First-principles data

When rhombohedral Fe8N7 [R-3m] is calculated with r2SCAN, the largest atomic moment is 3.14 μB, the magnetisation is 0.00 T and the size of the spin polarisation at Fermi level is 0.0 %. When orthorhombic Os7Si5Zr6 [Pmm2] is calculated with PBE, the volume is 16.4 Å³/atom.